Computed values

## diamond cubic elemental silicon (Fd-3m), defect pair of the Ni interstitial and a substitutional B impurity, charge 0, spin 1/2, about Cs symmetry, nucleus: Ni with 1 B at 2.10 Å and 7 Si at 2.44 to 2.77 Å, part of the defect and with the most spin
r2SCAN on HSE06 geometries results
remark: not checked against measurements; another electronic state than HSE06's
⁶¹Ni quadrupole coupling constant: 6.91 MHz